compound, space group, functional, result
FeCu2Au, R-3m, optPBE-vdW, volume per atom 14 Å³/atom
ordered ScSbSe1.5Te1.5, Imm2, OFR2, density of states N(E) averaged over approximately EF ± 0.2 eV 0.505 states/eV per atom